r²SCAN+rVV10, for the best-conducting or the mean polarisation run on Ca3Zn2Ga2 (Immm), wavelength: 633, thickness: 10 finished: lowest plasmon energy (best-conducting or mean polarization) = 12.22 eV
r²SCAN, for the best-conducting or the mean polarisation run on ThCoP (P-6m2, No. 187) finished: lowest plasmon energy (best-conducting or mean polarization) = 8.01 eV
r²SCAN, for the best-conducting or the mean polarisation run on CsNb3S6 (P-62m, No. 189) finished: lowest plasmon energy (best-conducting or mean polarization) = 0.93 eV
r²SCAN, for the best-conducting or the mean polarisation run on AuGa (Pnma, No. 62) finished: lowest plasmon energy (best-conducting or mean polarization) = 12.31 eV